First-principles data

a fit to the RPA's screening (on r²SCAN's bands) predicts that rubidium germanium triiodide (RbGeI₃) (space group R3c, rhombohedral) has an inverse range of the screening of 1.05 Å⁻¹.
a fit to the RPA's screening (on r²SCAN's bands) gives Ba₂(BH₄)As (space group R3m, rhombohedral) an inverse range of the screening of 1.15 Å⁻¹.
a fit to the RPA's screening (on r²SCAN's bands) predicts that yttrium trichloride (YCl₃) (space group P6₃/m, hexagonal) has an inverse range of the screening of 1.33 Å⁻¹.
a fit to the RPA's screening (on r²SCAN's bands) gives MgSn4O2(BO3)2 (space group P-4) an inverse range of the screening of 1.20 Å⁻¹.
a fit to the RPA's screening (on r²SCAN's bands) gives Rb₂H₂TeSe (space group C2/m, monoclinic) an inverse range of the screening of 1.14 Å⁻¹.
a fit to the RPA's screening (on r²SCAN's bands) predicts that Li2BeH4 (space group I-4) has an inverse range of the screening of 1.16 Å⁻¹.
a fit to the RPA's screening (on r²SCAN's bands) predicts that LiGeBr₃ (space group R3c, rhombohedral) has an inverse range of the screening of 1.15 Å⁻¹.
a fit to the RPA's screening (on r²SCAN's bands) gives KCuSe (space group P6₃/mmc, hexagonal) an inverse range of the screening of 1.20 Å⁻¹.
a fit to the RPA's screening (on r²SCAN's bands) predicts that Na₃AgCl₄ (space group Pm3̄m, cubic) has an inverse range of the screening of 1.26 Å⁻¹.
a fit to the RPA's screening (on r²SCAN's bands) gives Cu₂ZrCl₆ (space group P3̄, trigonal) an inverse range of the screening of 1.27 Å⁻¹.
a fit to the RPA's screening (on r²SCAN's bands) gives TlIn₃Br₄ (space group Pmmn, orthorhombic) an inverse range of the screening of 1.13 Å⁻¹.
a fit to the RPA's screening (on r²SCAN's bands) predicts that Cs₂NaAlP₂ (space group Ibam, orthorhombic) has an inverse range of the screening of 1.15 Å⁻¹.